Simulation summary

In the lab, unstrained AlSb (F-43m) shows a smallest direct gap of 2.22 eV (300 K). B3 aluminum antimonide ((110) biaxial strain, ε = -0.75%) was studied in HSE, where its theoretical smallest direct gap equals 2.285 eV.
TiZn2 in P-62m was studied in SCAN+rVV10, where its formation energy equals -0.26 eV/atom.
Within MACE-MPA-0 (machine-learned potential), Ba2RuZnO6 in Fm-3m, No. 225 (remark: not the ground state) is found to have a volume of 13.8 Å³/atom.
BaPdO3 in P63mc, No. 186 was studied in GGA-PBEsol, where its shear modulus (Hill average) equals 28.10 GPa, its Young's modulus (Hill average) equals 74.27 GPa, its elastic constant C11 equals 118.9 GPa, its elastic constant C12 equals 42.68 GPa and its elastic constant C13 equals 27.72 GPa.
Mn3Co in Pm-3m, No. 221 was studied in GGA-PBEsol (remark: doubtful), where its elastic constant C44 equals 237.1 GPa, its Poisson's ratio (Hill average) equals 0.283, its longitudinal speed of sound in a polycrystal equals 7.555 km/s, its transverse speed of sound in a polycrystal equals 4.157 km/s and its elastic Debye temperature equals 636.5 K.
Within GGA-PBEsol, TiV2RuN2 in Imm2 (remark: doubtful) is found to have a resistivity at 300 K of 94.1 μΩ cm.
V2CO in I41/amd (on the lattice of Ti2CO) was studied in r²SCAN, where its mean distance to the nearest neighbour equals 2.005 Å and its mean distance from the V site to its 6 nearest neighbours equals 2.160 Å.
β-titanium tribromide (at 1 GPa) was studied in r2SCAN+D3(BJ) (remark: doubtful: the k-mesh, or the interpolation on it, may be too coarse), where its magnetic moment equals 0.04 μB/atom.